Simulation summary

With MS-B86bl, we obtain for Pd$_{3}$Te$_{2}$ (space group No. 155) a density of states within about 0.2 eV of the Fermi energy of 0.318 states/eV per atom.

With OFR2, we obtain for NPS$_{2}$Y$_{4}$ (space group No. 10) a density of states within about 0.2 eV of the Fermi energy of 0.294 states/eV per atom.

With DFT-HSE06, we obtain for Ba2SnNbO6 (space group Fm-3m) a density of states within about 0.2 eV of the Fermi energy of 0.146 states/eV per atom.

Calculations on Al$_{4}$CoCu$_{2}$Ir (space group No. 35) with DFT-HSE06 yield a density of states within about 0.2 eV of the Fermi energy of 0.059 states/eV per atom.

Calculations on Al$_{3}$CoNiRu (space group No. 99) (-2% biaxial strain in the (001) plane) with HSE12 yield a density of states within about 0.2 eV of the Fermi energy of 0.176 states/eV per atom, an E$_{strain}$ of 12.88 meV atom⁻¹ and a ⟨σ$_{∥}$⟩ (tension positive) of -8.914 GPa.

Calculations on PtTaZn$_{2}$ (space group No. 99) with DFT-PBEsol yield a density of states within about 0.2 eV of the Fermi energy of 0.324 states/eV per atom, a mean Fermi velocity ⟨v$_{F}$⟩ of 5.340 10⁵ m/s, an arithmetic mean of the Voigt and Reuss shear moduli of 76.69 GPa, a Young's modulus (Voigt–Reuss–Hill average) of 199.4 GPa, a single-crystal elastic constant C11 of 294.4 GPa and a single-crystal elastic constant C12 of 93.56 GPa.

Calculations on B$_{3}$Pd (space group No. 187) with DFT (LDA) yield a density of states within about 0.2 eV of the Fermi energy of 0.305 states/eV per atom and a mean Fermi velocity ⟨v$_{F}$⟩ of 5.547 10⁵ m/s.

With DFT-PBEsol, we obtain for C$_{5}$Si$_{3}$ (space group No. 38) a density of states within about 0.2 eV of the Fermi energy of 0.130 states/eV per atom.

With DFT-PBEsol, we obtain for AsCa$_{2}$Cu$_{2}$P (space group No. 187) a density of states within about 0.2 eV of the Fermi energy of 0.164 states/eV per atom.

With DFT-HSE06, we obtain for CrGaRu$_{2}$ (space group No. 225) (remark: doubtful) a density of states within about 0.2 eV of the Fermi energy of 0.438 states/eV per atom, a spin polarisation in the vicinity of the Fermi level of 28.96 % and a highest spin moment of any atom of 2.991 μB.

With OFR2, we obtain for LaMgSn (space group No. 194) a density of states within about 0.2 eV of the Fermi energy of 0.610 states/eV per atom.

Calculations on AlMgRh$_{2}$ (space group No. 123) with DFT-PBEsol yield a density of states within about 0.2 eV of the Fermi energy of 0.299 states/eV per atom, a mean Fermi velocity ⟨v$_{F}$⟩ of 7.246 10⁵ m/s, an arithmetic mean of the Voigt and Reuss shear moduli of 97.93 GPa, a Young's modulus (Voigt–Reuss–Hill average) of 247.0 GPa, a single-crystal elastic constant C11 of 310.3 GPa and a single-crystal elastic constant C12 of 93.53 GPa.